{"compound": "clean (100)-oriented TiN surface", "system": "surface Ti atom (bonded to 5 N, and to F of the adsorbate; 0.1 Å below the adsorbate-free surface's top heavy atom) beside intact adsorbed CH3F, surface coverage 0.86 nm⁻²", "method": "r²SCAN+rVV10", "shortest Ti–N bond length [angstrom]": 2.03, "longest Ti–N bond [angstrom]": 2.12, "surface–adsorbate Ti–F bond length [angstrom]": 2.33}